crystal; space group; case; functional; atomic volume [Å³/atom]
rhombohedral In5Ga2P5As2; R3m; -0.75% isotropic strain within the (0001) plane; PET-MAD-S 1.6 (machine-learned potential); 24.6